First-principles data

Calculations on Pt-site Sb in monoclinic PtTeCl₂ (space group #11) (1 of 8 replaced) with rVV10 yield a substitution energy of 0.7 eV.
With r²SCAN+rVV10, we obtain for Cu substituting for Sn (site 2 of 5) in Sn7ZnO8 (space group Amm2) (1 in 14) a substitution energy of 1.9 eV.
Calculations on Cu substituting for Au in Au12Ge (space group Im-3) (1 in 24) with GGA-PBEsol yield a substitution energy of 0.0 eV.
With HSE, we obtain for Ga-site Cd in L12 ScGa₃ (space group #221) (1 of 24 replaced) a substitution energy of 0.3 eV.